Computed values

amorphous HfO2 with 6.7 OH per nm², reaction [C4H9S]* + GaMe3 → Me* + [C4H9S]GaMe2 (GaMe3 = trimethylgallium) at a full inhibitor layer of butanethiol (bound by BuSH + OH* → C4H9S* + H2O; 3.3 per nm²), 1.19 nm² cell
functional: optB88-vdW//r²SCAN+rVV10
remark: not checked against measurements; from a constrained structure, not a true saddle; one patch of a glass that a learned potential made; the products lie above the transition state
transition-state energy (relative to the separated reactants): 0.16 eV

bare TiN(100), reaction Mn(EtCp)2 → C14H17Mn* + H* (by C-H scission, on the surface's metal atoms; Mn(EtCp)2 = bis(ethylcyclopentadienyl)manganese), 1.16 nm² cell
functional: rev-vdW-DF2//r²SCAN+rVV10
remark: r2SCAN+rVV10 missed its lab check on barriers; crowded by its periodic images; the gas's spin state is unsure
transition-state energy (relative to the separated reactants): -2.02 eV